r²SCAN+D3(BJ) predicts that the HfPtPd2(100) surface (space group I4/mmm) (5.9 Å thick film) has a work function of 4.33 eV.
DFT (r2SCAN) gives the BaPdP(100) surface (space group I41md) (6.6 Å thick film) a work function of 3.11 eV.
hybrid DFT (HSE06) gives the Ag7Cu3(110) surface (space group P4/mmm) (4.0 Å thick film) a work function of 4.34 eV.
DFT (LDA) predicts that a film with its surfaces parallel to the (100) planes of MgHfBi (film thickness ca. 11 Å, Miller indices {110} referred to the underlying tetragonal lattice) has a work function of 3.80 eV.
hybrid DFT (HSE06) predicts that a film with its surfaces parallel to the (100) planes of Co3PtPd2 (thickness ≈ 11 Å, indices referred to the ordered cell, Cu substituted for the outermost Pd) has a work function of 3.99 eV.
DFT (PBEsol) predicts that the MgSc2Se(11-20) surface (space group R-3m) (5.4 Å thick film) has a work function of 3.23 eV.
HISS predicts that the Sr3Bi2O(110) surface (space group Cmcm) (11.3 Å thick film) (remark: doubtful) has a work function of 2.13 eV.
DFT (r2SCAN) gives a (100) film of Zr2Nb (about 8 Å thick) a work function of 3.27 eV.